First-principles data

Q: What does DFT (r2SCAN) give for the (0001) Ta5N6 surface (space group No. 193)?
A: The surface energy is 2.40 J/m².

Task: estimate the DFT (r2SCAN) result for the (01-18) Mn2Pd4InSn surface (space group No. 166).
Answer: surface energy 1.17 J/m²

Q: What does r²SCAN+rVV10 give for the (111) Sc6Ga2O surface (space group No. 225)?
A: The surface energy is 1.38 J/m².

Task: estimate the DFT (r2SCAN) result for the (01-11) Ti3VGa2N2 surface (space group No. 156).
Answer: surface energy 1.93 J/m²